Calculated properties

We ran HSE06 on r2SCAN+rVV10 geometries on a (111) superlattice of perovskite SrTiO3 and BaTiO3 (1 and 3 cation planes in turn, stress-free) (remark: not checked against measurements) and found that its ΔEf w.r.t. 0.25 SrTiO3 + 0.75 BaTiO3 (both perovskite) is 26.6 meV per formula unit.